monoclinic GaAl7N8 (space group Cm), Pd on the Ga site (Pd_Ga), alloy with ordered site occupancies by HSE06 -> distance from the Pd atom to its nearest neighbour, N (charge -1) 2.12 Å, displacement of the Pd atom from the lattice site (charge -1) 0.06 Å, distance from the Pd atom to its nearest neighbour, N (charge -2) 2.16 Å, displacement of the Pd atom from the lattice site (charge -2) 0.26 Å, distance from the Pd atom to its nearest neighbour, N (charge -3) 2.18 Å, displacement of the Pd atom from the lattice site (charge -3) 0.37 Å